Calculated properties

Formula, Symmetry, System, Functional, Remark, Result
Ag5Sn intermetallic, #65, -, r2SCAN+D3(BJ), doubtful: it includes the strain energy of another functional's geometry, formation energy from the elements 0.02 eV/atom
TiTa3Co7Cu intermetallic, #156, "Ir-for-Co substitution (next to 6 Co), sublattice concentration 1/21", N12, -, electronic DOS in a window of about ±0.4 eV centered on the Fermi energy 1.541 states/eV per atom; spin polarization around the Fermi energy -6.52 %; M_tot per cell 4.295 μ_B; maximum local spin moment 0.474 μ_B
strontium silver germanide (SrAgGe3), #107, "neutral Ag vacancy, 25-atom cell, chemical potentials of the pure elements", revTPSS, doubtful: it includes the strain energy of another functional's geometry, defect formation enthalpy ΔHf 0.48 eV
In2GaPAs2, #156, "neutral Ga vacancy (next to 3 As and 1 P), supercell of 48 atoms", LDA, "doubtful: the moment doesn't fit the electron count, so bands are partly filled on this k-mesh", M_tot per cell 0.529 μ_B; maximum local spin moment 0.125 μ_B
magnesium cadmium zinc selenide (MgCdZn2Se4), #8, "(010) facet, film 8.2 angstroms in thickness", HSE06, -, calculated lowest direct bandgap 2.869 eV
BaCuCrAs2, I-4m2, "neutral Cr-on-As antisite, 25-atom cell", r2SCAN+rVV10, -, electronic DOS in a window of about ±0.4 eV centered on the Fermi energy 0.430 states/eV per atom; spin polarization around the Fermi energy 70.86 %; M_tot per cell 20.33 μ_B; maximum local spin moment 3.934 μ_B
MgAl2Se3S, #8, -, r²SCAN, -, Debye temperature from elastic constants 289.3 K
LaIrPdGa2 intermetallic, #129, -, MS0, -, electronic DOS in a window of about ±0.2 eV centered on the Fermi energy 0.793 states/eV per atom
barium nickelate, #186, "In-for-Ni substitution, sublattice concentration 1/6", HSE06, -, calculated largest energy gap near the Fermi level 3.193 eV; calculated electronic gap between occupied and empty levels 0.000 eV
Sr2ZnAl3 intermetallic, #8, "Ba-for-Sr substitution (site 2 of 2), sublattice concentration 1/8", N12, doubtful: it includes the strain energy of another functional's geometry, substitutional energy 0.13 eV
TiPt3S3Se5, Cm, "Te substituting for Se (site 5 of 5), 1 in 10", rVV10, doubtful: it relaxed to a cell whose proportions differ from the given one's by over 8%, substitutional energy 0.22 eV
BaSrCa2Zn4Sn4, #12, -, PET-OMat-S (machine-learned potential), -, average volume per atom 27.5 Å3/atom
YZr4Ru5, P4/mmm, "(110) surface, 9.2 Å film", r2SCAN+SOC, doubtful: it includes the strain energy of another functional's geometry, specific surface energy 2.21 J m-2
CrCoPt2 intermetallic, #123, -, r²SCAN, doubtful: the cell isn't fully relaxed, electronic DOS in a window of about ±0.4 eV centered on the Fermi energy 0.793 states/eV per atom; spin polarization around the Fermi energy 21.74 %; shear modulus (VRH average) 56.84 GPa; Hill-averaged Young's modulus 153.1 GPa; second-order elastic constant C11 163.7 GPa; second-order elastic constant C12 151.2 GPa
γ′-Fe3PtN, -, -, HSEsol, -, maximum local spin moment 2.973 μ_B
Ba4Ir3RhSb4F4, I-42m, -, GGA-PBEsol, -, formation energy from the elements -1.80 eV/atom